DFT results

compound	method	vibrational free energy at 50 K [meV atom⁻¹]	vibrational free energy at 100 K [meV atom⁻¹]	vibrational free energy at 200 K [meV atom⁻¹]	vibrational free energy at 298 K [meV atom⁻¹]	vibrational free energy at 600 K [meV atom⁻¹]	vibrational free energy at 1000 K [meV atom⁻¹]
AlB2-type niobium diboride	DFT-r2SCAN	88	87	82	71	6	-132
CNb2S MAX phase	DFT-r2SCAN	55	53	41	21	-78	-267